the reaction N2H4* → NH2NH* + H* on Ru(0001) precovered with 1.3 hfac per nm², 1.59 nm² cell, hfac: hexafluoroacetylacetonate by rev-vdW-DF2 (remark: this method missed its lab check on clean surfaces' barriers) => E_TS − E_IS, with the adsorbed reactant as initial state 1.20 eV, reverse E_a relative to isolated adsorbed products 1.62 eV
the reaction CHC(CF3)O* → CC(CF3)O* + H* on Rh(100) by RPBE//rev-vdW-DF2 => E_TS − E_IS, with the adsorbed reactant as initial state 0.81 eV
reaction Ir(MeCp)(cod)* → Ir(cyclo[C(CH2)CHCHCHCH])(cod)* + H* on Ir(111) precovered with 7.4 O per nm², 1.61 nm² cell, cod: 1,5-cyclooctadiene by r2SCAN+rVV10//rev-vdW-DF2 (remark: the same calculation in rev-vdW-DF2 missed its lab check on clean surfaces' barriers; includes a transfer of charge that depends on the cell, and is probably overstated) => E_TS − E_IS, with the adsorbed reactant as initial state 0.86 eV
SiHCl3* dissociation to SiCl3* + H* on the (111) face of Si-terminated CoSi2 carrying 1.3 ⁱPr-amd per nm², 1.49 nm² cell, iPr-amd: N,N'-diisopropylacetamidinate by r2SCAN+rVV10//rev-vdW-DF2 (remark: the same calculation in rev-vdW-DF2 missed its lab check on clean surfaces' barriers) => E_TS − E_IS, with the adsorbed reactant as initial state 0.77 eV, E_a,app (from the gas-phase reactant) 0.35 eV
surface step Mo(C6H6)2* → Mo(cyclo[CCHCHCHCHCH])(C6H6)* + H* on an Mo(321) surface pre-dosed with 1.2 C6H6 per nm², cell cross-section 1.67 nm^2 by r2SCAN+rVV10//rev-vdW-DF2 (remark: the same calculation in rev-vdW-DF2 missed its lab check on clean surfaces' barriers; an adsorbate's ring lies on the surface, and has nearly left its metal; DFT didn't follow the whole path) => E_TS − E_IS, with the adsorbed reactant as initial state 0.32 eV
the reaction Al(N(CH3)2)(C2H5)2* → Al(C2H5)2* + N(CH3)2* on Al-terminated D023-ZrAl3(110) by optB88-vdW//rev-vdW-DF2 (remark: the same calculation in rev-vdW-DF2 missed its lab check; a stray imaginary mode, so a lower structure may lie near; a reactant or product has no intact minimum; further bonds break past the saddle) => E_TS − E_IS, with the adsorbed reactant as initial state 0.62 eV, E_a,app (from the gas-phase reactant) -1.51 eV
reaction Hf(CH3O)(MeCp)2(NH2)* → Hf(CH3O)(MeCp)2* + NH2* on Hf/N-terminated HfN(100) by r2SCAN+rVV10//rev-vdW-DF2 (remark: the same calculation in rev-vdW-DF2 missed its lab check) => E_TS − E_IS, with the adsorbed reactant as initial state 0.69 eV
reaction Ni(EtCp)2* → Ni(EtCp)* + (EtCp)* on Ni/Si-terminated NiSi(111) precovered with 2.6 H per nm², cell cross-section 1.54 nm^2 by optB88-vdW//rev-vdW-DF2 (remark: the same calculation in rev-vdW-DF2 missed its lab check on clean surfaces' barriers; DFT didn't follow the whole path) => E_TS − E_IS, with the adsorbed reactant as initial state 1.35 eV